Simulation summary

r²SCAN on r²SCAN+rVV10 geometries run on hydroxylated bixbyite In₂O₃(111) surface with 3.4 bridging OH groups per nm², surface In atom (bonded to 5 O, and to N of the adsorbate; 1.3 Å below the adsorbate-free surface's top heavy atom; one of 2 alike) beside the adsorbed product of the step OH* + NH3 → NH2* + H2O, coverage 0.56 per nm² (remark: the product may have lower forms) finished: Bader charge of In (ground state) = 1.91 e, Bader charge of In (with the core hole, counting its charge) = 2.32 e, range of the initial-state In 3d5/2 shifts over the like atoms (highest less lowest) = 0.14 eV
r²SCAN run on ZB InP, pair made of a phosphorus-on-indium antisite and a phosphorus-on-indium antisite (PIn–PIn), charge +2, atom: In with 4 P at 2.53 to 2.65 Å, 4.1 Å from the defect finished: Bader charge of In (ground state) = 0.83 e, change in the Bader charge of In (from the perfect crystal) = 0.01 e